clean rutile TiO2(110) slab, ordered monolayer of the thiol C2H6S (R-SH → RS* + H*, R = ethyl, H* on a surface anion), 3.49 molecules per nm², 2 per cell by rev-vdW-DF2 (remark: this kind of calculation missed its lab check; sensitive to the slab's thickness; such changes were mostly too negative; protons moved, so the layer isn't quite the equation's product) → work function shift relative to the uncoated surface, from the vacuum potential step in the absence of band bending -1.29 eV
indium gallium zinc oxide (R3m), Ce_Ga, ordered model, charge +1, no free-carrier scattering, 1e20 defects/cm³ by HSE06 (partly with r2SCAN force constants) + T-matrix and Boltzmann transport (remark: the same calculation in r2SCAN missed its lab check on dopants that give free carriers; the defect's scattering is probably a little low; the real, disordered material conducts heat much less well) → ⟨τph-def⁻¹⟩ at 0.5 THz (IFC perturbation only) 0.010 ns⁻¹, ⟨τph-def⁻¹⟩ at 1 THz (IFC perturbation only) 0.16 ns⁻¹, ⟨τph-def⁻¹⟩ at 1.5 THz (IFC perturbation only) 0.95 ns⁻¹, ⟨τph-def⁻¹⟩ at 2 THz (IFC perturbation only) 6.4 ns⁻¹, ⟨τph-def⁻¹⟩ at 3 THz (IFC perturbation only) 56 ns⁻¹, ⟨τph-def⁻¹⟩ at 4 THz (IFC perturbation only) 49 ns⁻¹
amorphous ternary oxide containing indium and gallium in a mole ratio of 1 to 5, O atom (bonded to 3 Ga; 2.90 Å from the defect) at an O vacancy holding one H (charge +1; as H on metal; the missing O was bonded to 1 In and 2 Ga; nearest metals Ga at 1.6 Å, Ga at 2.0 Å, In at 2.5 Å, Ga at 3.3 Å and Ga at 3.6 Å) by LAK on r2SCAN geometries (remark: such values missed their lab check; a learned potential made the glass) → C_Q (e²qQ/h) of ¹⁷O 5.46 MHz
interstitial H near the interface of amorphous HfO2 on amorphous SiO2, 0.8 Å into the amorphous HfO2 from interface 1, bonded to 1 O at charge +1, bonded to 2 Hf at charge -1 by TASK (remark: one site in one model; the H stays a proton, with its electrons on the stack's own atoms; the same calculation in HSE06 missed its lab check) → U_eff (q = 0) -3.40 eV
wurtzite beryllium oxide (P63mc), F_i, in the lowest form on its migration path by GGA-PBEsol (remark: a rival form or path lies close; not checked against measurements) → relaxation volume for q = +1, EF at the VBM 12.7 Å^3, relaxation volume (charge state +1, electron reservoir at the CBM) 20.4 Å^3
Cu2O (Pn-3m), Na on Cu's site next to Zn on Cu's site, in its lowest form at each charge by HSEsol (remark: the supercell may bias an open shell's anisotropy; not checked against measurements) → (dE_f/dε_∥)_min over orientations, (001) biaxial strain, tension positive, q = 0 -14 meV/%, maximum dE_f/dε over defect orientations for biaxial tensile strain in the (001) plane, charge state 0 -12 meV/%, rate of change of the formation energy with uniaxial-stress tensile strain along [110], q = 0, lowest value over orientations -12 meV/%, strain derivative of the defect formation energy for uniaxial stress along [110] (tensile strain positive), charge state 0, maximum over defect orientations 1 meV/%
disilicon dinitride oxide (Cmc21), Cr_Si, charge -2, spin 2, about C1 symmetry, nucleus: Si with 1 O at 1.65 Å and 3 N at 1.65 to 1.76 Å, 3.03 Å from the atom with the most spin by HSE (remark: the isotropic part lacks core polarization) → A_iso(²⁹Si) -5.37 MHz, ²⁹Si dipolar hyperfine coupling T (A∥ = a_iso + 2T) -0.48 MHz
wurtzite zinc oxide, N_O–Li_i complex, charge 0, Cs symmetry, local vibrational mode: the 2nd highest of 6 by RPBE at r2SCAN's lattice (remark: its lab check passed, but had no case like this) → wave number within the harmonic approximation 622 1/cm
amorphous In-Ga-Zn-O (In:Ga:Zn = 1:4:1), 15 non-hydroxyl O atoms (those within 4 Å of the defect) at interstitial H (charge +1; as a hydroxyl; nearest metals Ga at 2.3 Å, Ga at 2.4 Å, Ga at 2.7 Å, Ga at 3.0 Å and Ga at 3.0 Å) by r²SCAN (remark: not checked against measurements; a learned potential made the glass; without the cell's charged background, about 0.2 eV higher per unit of positive charge) → site-averaged initial-state O 1s CLBE shift relative to the same sites without the defect 0.11 eV
single S atom on freestanding graphene with one C monovacancy by rev-vdW-DF2 on r2SCAN+rVV10 geometries (remark: barely checked against measurements) → energy of the deepest site relative to adsorption on the pristine sheet -6.32 eV
amorphous ternary oxide containing gallium and zinc in a mole ratio of 2 to 1, O atom (neighbours Ga at 1.80 Å (which has 3 O), Zn at 1.98 Å (5 O), Zn at 1.98 Å (5 O); 2.04 Å from the defect) at an O vacancy with one H 3.6 Å away (charge 0; as H on metal; the missing O was bonded to 2 Ga and 1 Zn; the metals nearest to the vacant site are Ga at 1.6 Å, Ga at 1.8 Å, Zn at 2.1 Å, Ga at 3.2 Å and Ga at 3.3 Å) by LAK on r2SCAN geometries (remark: not checked against measurements; a learned potential made the glass; this form is never the stable one in HSE06) → Fermi contact coupling A_iso of ¹⁷O -28.9 MHz, smallest-magnitude ¹⁷O A-tensor principal component -15.6 MHz, ¹⁷O hyperfine coupling Ayy (intermediate-magnitude principal value) -15.9 MHz, largest-magnitude principal component of the oxygen-17 hyperfine interaction -55.1 MHz
dissociation of adsorbed Al(C2H5)3 into adsorbed Al(C2H5)2 and C2H5 on the Al-terminated Al3Ti(110) surface precovered with 17.1 aluminum atoms per nm², 1.4 nm² cell by harmonic transition-state theory on RPBE//rev-vdW-DF2 (remark: the surface itself rearranges; may be too fast, as any rise to the separated fragments isn't counted; the reactant is unbound in this method, so this means little) → decadic logarithm of the forward rate coefficient in s⁻¹ at 200 °C 11.3, decadic logarithm of the forward rate coefficient in s⁻¹ at 300 °C 11.5, decadic logarithm of the forward rate coefficient in s⁻¹ at 400 °C 11.7
dinickel silicide (Pnma), Ar interstitial migration, at rest Ar takes a site of Si and pushes that atom out, at the highest saddle for diffusion along [010], Ar next to 5 Ni and 3 Si, host Ni displaced off the lattice sites by r²SCAN (remark: rough, from a coarse k-mesh) → V_rel 29.5 Å^3
α-cristobalite SiO2(101) with 4.9 F per nm², etch step (*O)SiF3 + Cl(g) → *O• + SiClF3(g) (Cl• breaking the last Si-O back bond, from the Si side; once the site has reacted with 2 HF), 1.63 nm² cell by HSE06-D3(BJ)//r2SCAN+rVV10 with a ωB97M-V cluster correction (remark: not checked against measurements; without the halogen atom's spin-orbit coupling) → adsorption energy E_ads prior to reaction, with negative values for exothermic adsorption -0.18 eV, energy change of reaction, separated reactants to products after desorption 1.44 eV, ΔE from separated reactants to adsorbed products, prior to desorption 1.05 eV
M-phase (P21/c) ZrO2 (-111) film with 6 layers of metal ions and vacuum on both sides, 2×1 cell, bare, doped with 2 Al for Zr and 1 O vacancy per 89 Å² cell, dopants in the second cation layer by r2SCAN+rVV10 (remark: not checked against measurements) → average effective coordination number of Al 5.85, ⟨d_bond⟩ of Al 1.949 Å, ⟨q_Bader⟩ of Al 2.52 e, d_min(Al–Al) 3.80 Å, separation of the closest Al–V_O pair 2.35 Å, bond-vector change averaged over bonds far from the dopants 0.02 Å
wurtzite aluminum nitride, S_N–Si_Al complex, in its lowest form at each charge by DD-r2SCAN (remark: the pair may not be bound; not checked against measurements) → relaxation volume for q = +2, EF at the VBM 9.6 Å^3, relaxation volume (charge state +2, electron reservoir at the CBM) 23.7 Å^3, change in formation energy per unit tensile biaxial strain in the (001) plane for charge state +2 with the Fermi level at the valence band maximum -6 meV/%, strain sensitivity of the defect formation energy under [100] uniaxial tensile stress, signed minimum over orientations (q = +2, Fermi level at VBM) -9 meV/%, max ∂E_form/∂ε for [100] uniaxial stress, tension positive, maximum taken over orientations, charge state q = +2, εF = VBM 12 meV/%
amorphous In-Ga-Zn-O (In:Ga:Zn = 3:2:1), Ga atom (bonded to 6 O; 3.04 Å from the defect) at interstitial H (charge +1; as a hydroxyl; nearest metals In at 2.4 Å, In at 2.6 Å, Ga at 3.0 Å, In at 3.1 Å and In at 3.3 Å) by r²SCAN (remark: such values missed their lab check; a learned potential made the glass) → ⁷¹Ga quadrupole coupling constant (C_Q) -17.2 MHz, η (EFG) 0.89
tungsten (Im-3m), ordered alloy with cadmium at a site fraction x = 1/16 on the tungsten sublattice, neutral W15Cd cell of symmetry Pm-3m by r²SCAN (remark: good to about 1 Å³) → volume difference from the pure host crystal per cadmium atom 2.9 Å^3
C dangling bond with three Si neighbors and an added H atom near the polar 4H-SiC/SiO2 interface in model 4, 0.9 Å into the 4H-SiC from interface 2, the C face, (000-1), of 4H-SiC against SiO2 by HSE (remark: one site in one model; a lower structure may be missing; this method missed its lab check) → E_bind(H) w.r.t. H_i 7.2 Å into 4H-SiC, positive if bound, EF at VBM(4H-SiC) 2.79 eV, energy gained by moving H from an interstitial site 7.2 Å into 4H-SiC to the bound site, EF at the gap centre of 4H-SiC 4.36 eV, Eb (positive = bound) vs. H_i at 7.2 Å depth in 4H-SiC, EF = E_CBM of 4H-SiC 1.83 eV
SiO2/Si0.5Ge0.5(001) stack (unstrained substrate), Ge atom (bonded to 2 Si at 2.45 to 2.46 Å and 1 Ge at 2.53 Å; 0.0 Å from the defect's centre; 0.7 Å into the Si0.5Ge0.5 from the interface) at a Ge dangling bond (backed by two Si and one Ge) (charge -1; 0.7 Å into the Si0.5Ge0.5 from the interface) in a stack by PBEsol ΔSCF on HSE06 geometries (remark: atoms' shifts narrowly missed their lab check; one small model of the interface; the alloy is an ordered stand-in) → ΔBE(Ge 2p) vs. the interior average of defect-free Si0.5Ge0.5 -1.03 eV, germanium 2p chemical shift excluding final-state screening, referred to the average photoemission line inside the Si0.5Ge0.5 without the defect -1.19 eV, total Ge 2p BE shift minus its initial-state part (ref. mean line inside defect-free Si0.5Ge0.5) 0.16 eV
F at the CSL interface of Mo(110) with two graphene layers, one solute atom per 1.12 nm², matched at 16:22 surface cells, rotated by 6.2°, graphene strained by -0.1% and -2.6% by r2SCAN+rVV10 (remark: not checked against measurements; an idealized interface, with no sites tried inside the graphene) → fracture-surface segregation energy of a solute in Mo, from a bulk substitutional site to the Mo fracture surface, negative if bound -5.39 eV
freestanding ZrO2 membrane with (011) faces and 8 cation layers, derived from the polar oIII polymorph (Pca2_1), polar axis c, with 3 HCl taken up on each face per 38 Å² cell by r2SCAN+rVV10 (remark: not checked against measurements; the bare film is only metastable; it may have no barrier to the lower form; sensitive to the arrangement of H; only metastable) → Δ(E_vac − E_VBM) relative to the bare film (bulk VBM, mean of the two faces) 2.10 eV
TaP (I41md), free-standing 1.14 nm thick (001) film, 8 atomic layers, unlike faces with the top one Ta-terminated, with 9 F atoms/nm² adsorbed in an ordered layer on the top face, 300 K, current along the less conductive in-plane <100> axis by PBEsol on rescaled r2SCAN geometries (remark: not checked against measurements) → ballistic conductance per unit width 3.62 G₀/nm, G_ballistic/A 0.247 ×10¹⁵ S/m², area-normalized ballistic conductance relative to bulk 4.86, ratio of electrical conductivity to that of the bulk for a common constant relaxation time 3.15
Se-doped 4H-SiC (P6₃mc, 1.56% of Si sites substituted, 7.6×10²⁰ cm⁻³), periodic array of neutral dopants, site beside 4 C (quasi-cubic), at the undoped r2SCAN lattice, site symmetry 3m, no spin-orbit coupling by HSE06 on r2SCAN geometries (remark: not checked against measurements; another form is close in energy, and other methods may prefer it) → valence-band shift ΔEv relative to the undoped crystal, aligned at the host cores -0.027 eV, unfolded weight at the valence band edge Ev 99 %, Se-projected weight of the valence-band edge 0.3 %, shift of the conduction band minimum on doping, referenced to the host atomic cores -0.114 eV, conduction-band-edge spectral weight after doping 78 %, Se character of the CBM 9.3 %
cubic Y2O3 (Ia-3), Zr on Y's site next to interstitial H, charge -1, spin 1/2, on the Y site with 6 O at a mean 2.28 Å, about C1 symmetry, nucleus: Y with 6 O at 2.25 to 2.35 Å, 3.78 Å from the atom with the most spin by HSE (remark: hardly checked against measurements for such a metal; the isotropic part lacks core polarization) → yttrium-89 principal hyperfine coupling closest to zero -1.87 MHz, ⁸⁹Y HFC principal value (middle in magnitude) -2.25 MHz, ⁸⁹Y HFC principal value (largest in magnitude) -6.28 MHz
α-Ga2O3 (R-3c) with a 6.25% Zr fraction on the Ga sublattice (2.6×10²¹ cm⁻³), periodic array of neutral dopants, at the undoped r2SCAN lattice, no spin-orbit coupling by LAK on r2SCAN geometries (remark: not checked against measurements; dopant states pin the Fermi level, so the carrier count is an estimate) → height of the Fermi level above the conduction band bottom for rigid-band doping of the pure crystal to the same free-electron density 1.648 eV, DOS at the Fermi level in the rigid-band approximation (undoped host, same electron density) 2.7e+21 per eV per cm³
the reaction SiH3Cl* → SiH3* + Cl* on Si-terminated NbSi2(10-12) precovered with 7.8 CH3 per nm², 1.53 nm² cell by rev-vdW-DF2 (remark: the barrier may be too high, as the path starts above the reactants' lowest state; the surface itself rearranges; the layer rearranges into a higher form than its reference, and a lower one may exist; may include a further rebuilding of the surface; the barrier may be too low, as DFT didn't follow the whole path) → length of the breaking Si-Cl bond in the transition state 2.69 Å, transition-state imaginary-mode wavenumber with immobile slab atoms, sign dropped 50 1/cm, q_ads(TS), net Bader charge -0.97 e, ZPE(TS) − ZPE(reactant state) -0.03 eV
single Bi atom adsorbed at a close-packed step of Mo(110) by r2SCAN+rVV10 (remark: the slab's magnetism may be an artefact) → nearest-neighbour distance to Mo at the foot of the step 2.90 Å, Bader charge at the foot of the step -0.34 e, Hirshfeld local magnetic moment magnitude at the bottom of the step 0.00 μ_B
cleavage of the Si–O bond of a Si(OH)2-O unit in the ring cluster Si(OH)2O(SiH2O)4 (modelling SiO2) by H2F3⁻ in aqueous solution, 3 further explicit waters, etchant at 1 mol/L, associative path by ωB97M-V/SMD//B3LYP-D4 (remark: this method missed its lab check; the change with temperature is unreliable) → Gibbs free energy of activation ΔG‡ at 80 °C for the greatest climb from the reactants or any previously reached minimum 48.6 kJ/mol, base-10 logarithm of the per-bond Eyring rate in s⁻¹ at 80 °C and an etchant concentration of 1 mol L⁻¹ 5.7
gaseous NbF5(NMe3), name: pentafluoro(trimethylamine)niobium by ωB97X-D3(BJ) → shortest Nb–F bond length (central atom to ligand) 1.847 Å, maximum centre-to-ligand Nb–F distance 1.875 Å, Nb-N internuclear distance 2.375 Å, θ_min(F–Nb–F) 88 °, maximum F–Nb–F valence angle 165 °, smallest F–Nb–N bond angle 80 °
splitting of surface-bound SiH3CH3 into adsorbed SiH2CH3 and one hydrogen adatom on the silicon-terminated (10-12) face of TaSi2 precovered with 15.7 fluorine atoms per square nanometer, 1.53 nm² cell by optB88-vdW//rev-vdW-DF2 (remark: the same calculation in rev-vdW-DF2 missed its lab check on clean surfaces' barriers; the surface itself rearranges; the layer rearranges into a lower form than its reference; the layer has a lower arrangement that the search missed; counts from the reactant's rearranged layer; the search may have missed a lower arrangement of the layer; may include a further rebuilding of the surface) → reaction barrier measured from the adsorbed reactant 0.57 eV
CH2CHCH(a) → CH2CCH(a) + H(a) on the Al-terminated (10-11) face of Ni2Al3 by harmonic transition-state theory on optB88-vdW//rev-vdW-DF2 (remark: the same calculation in rev-vdW-DF2 missed its lab check on barriers) → decadic logarithm of the forward rate coefficient in s⁻¹ at 200 °C 1.9, decadic logarithm of the forward rate coefficient in s⁻¹ at 300 °C 3.8, decadic logarithm of the forward rate coefficient in s⁻¹ at 400 °C 5.2, log10(k_rev/s⁻¹) at 300 °C, per site at unit coverages 1.4